{"compound": "AlInO3", "space_group": "C2/m", "method": "PBEsol+D3", "remark": "doubtful: it includes the strain energy of another functional's geometry", "ΔH_mix relative to In₂O₃ (C2/m) and Al₂O₃ (C2/m) [meV/atom]": 2.319}